Simulation summary

Within r2SCAN+rVV10, NaYTiNbO6 [P21, no. 4] is found to have a ΔE_f of -3.22 eV per atom. Cu6SnSb [P-6m2] was studied in r2SCAN, Reuss's bound at 300 K, where its Reuss bulk modulus K_R at 300 K (r2SCAN) equals 101.9 GPa. Within HSE06, B2P2H10 [P1, no. 1] is found to have a computed E_g of 6.47 eV. Within r2SCAN, CaDy14SnS24 [R3, no. 146] (remark: 4f moments left out) is found to have a total magnetic moment per atom of 0.00 μB per atom.